* indium gallium phosphide (InGa₂P₃) [Cmc2₁]: PET-MAD-S 1.6 (machine-learned potential) cell volume per atom 22.0 Å3/atom
* hafnium palladium silicide (HfPdSi) [Pnma]: r2SCAN meta-GGA bulk modulus B 183 GPa
* vanadium tungsten cobalt antimonide (VWCo₂Sb₂) [P4̄m2]: TM formation energy 0.03 eV atom⁻¹
* GaAl2BP4 [Amm2]: WC cell volume per atom 18.0 Å3/atom